{"compound": "Ti4Ni2P3", "space_group": "Amm2, No. 38", "system": "neutral Ti vacancy (site 3 of 3), 36 atoms/cell", "method": "DFT-HSE06", "density of electronic states g(E) within roughly 0.4 eV on either side of the Fermi level [states/eV per atom]": 0.407}
{"compound": "Ti3VSi8", "space_group": "C2, No. 5", "system": "Al-for-Si substitution (site 5 of 6), 1/24 substitution", "method": "BEEF-vdW", "density of electronic states g(E) within roughly 0.4 eV on either side of the Fermi level [states/eV per atom]": 0.364}
{"compound": "In4SSe2Te3", "space_group": "Cm, No. 8", "method": "rVV10", "density of electronic states g(E) within roughly 0.4 eV on either side of the Fermi level [states/eV per atom]": 0.206}
{"compound": "La2Pt4AlGe3", "space_group": "P-4m2", "system": "neutral La vacancy, 30-atom cell", "method": "r²SCAN+SOC", "density of electronic states g(E) within roughly 0.4 eV on either side of the Fermi level [states/eV per atom]": 0.508}
{"compound": "NbB2", "space_group": "P-3m1, No. 164", "system": "W-for-Nb substitution, 1/18 substitution", "method": "GAM", "density of electronic states g(E) within roughly 0.4 eV on either side of the Fermi level [states/eV per atom]": 0.321}
{"compound": "TiPt4S4Se6", "space_group": "P3m1", "method": "rev-vdW-DF2", "density of electronic states g(E) within roughly 0.4 eV on either side of the Fermi level [states/eV per atom]": 0.304}
{"compound": "Ru3PtGa4", "space_group": "R-3m, No. 166", "method": "DFT-HSE06", "density of electronic states g(E) within roughly 0.4 eV on either side of the Fermi level [states/eV per atom]": 0.205}
{"compound": "VMoC", "space_group": "P3m1, No. 156", "system": "neutral vanadium vacancy, 27 atoms/cell", "method": "DFT-PBEsol", "density of electronic states g(E) within roughly 0.4 eV on either side of the Fermi level [states/eV per atom]": 0.572}